{"compound": "BaO₇Si₂Zn₂", "space_group": "Cmcm", "system": "Sb incorporated on the Si sublattice, 1 in 4", "method": "MGGAC", "net spin moment of the cell [μB]": 1, "largest spin moment on one atom [μB]": 0.203}
{"compound": "Al₂GaN₄Y", "space_group": "Pm", "system": "Pb incorporated on the Ga sublattice, 1 in 4", "method": "DFT-PBEsol", "net spin moment of the cell [μB]": 0.926, "largest spin moment on one atom [μB]": 0.173}
{"compound": "SrZnOTe", "space_group": "P63mc", "system": "neutral Sr vacancy, 32-atom cell", "method": "PBEsol+U", "remark": "doubtful", "net spin moment of the cell [μB]": 0.222, "largest spin moment on one atom [μB]": 0.033}
{"compound": "Ba2PI", "space_group": "R-3m", "system": "neutral P-on-I antisite, 28-atom cell", "method": "DFT-PBEsol", "net spin moment of the cell [μB]": 2, "largest spin moment on one atom [μB]": 0.698}
{"compound": "Li₂O₆SiTe", "space_group": "R3", "system": "neutral Si vacancy, 70-atom cell", "method": "DFT-PBEsol", "remark": "doubtful: the cell isn't fully relaxed", "net spin moment of the cell [μB]": 4, "largest spin moment on one atom [μB]": 0.518}
{"compound": "OSbYZn", "space_group": "P4/nmm", "system": "neutral Sb vacancy, 32-atom cell", "method": "N12", "remark": "doubtful", "net spin moment of the cell [μB]": 0.071, "largest spin moment on one atom [μB]": 0.007}
{"compound": "Ca2CrPO7", "space_group": "Cm", "system": "neutral O vacancy (site 1 of 5), 33-atom cell", "method": "DFT (r2SCAN)", "net spin moment of the cell [μB]": 5}
{"compound": "cesium trifluorostannate", "space_group": "Pnma", "system": "neutral F vacancy (site 1 of 3), 40-atom cell", "method": "DFT (r2SCAN)", "net spin moment of the cell [μB]": 1, "largest spin moment on one atom [μB]": 0.048}
{"compound": "Al₂SrTe₄", "space_group": "Cccm", "system": "neutral Al on the Te site (site 2 of 2), 28-atom cell", "method": "r2SCAN+D3(BJ)", "net spin moment of the cell [μB]": 1, "largest spin moment on one atom [μB]": 0.235}
{"compound": "anatase TiO2", "space_group": "I41/amd", "system": "Bi substituting for Ti, 1 in 10", "method": "BEEF-vdW", "net spin moment of the cell [μB]": 1, "largest spin moment on one atom [μB]": 0.167}
{"compound": "barium aluminum sulfide", "space_group": "P4/nbm", "system": "neutral Al self-interstitial, 28-atom cell", "method": "DFT-PBEsol", "net spin moment of the cell [μB]": 1}
{"compound": "MnSb₄Se₇", "space_group": "C2/m", "system": "neutral Se vacancy (next to 1 Mn and 3 Sb), 36-atom cell", "method": "DFT-PBEsol", "remark": "not the ground state", "net spin moment of the cell [μB]": 15, "largest spin moment on one atom [μB]": 4.211}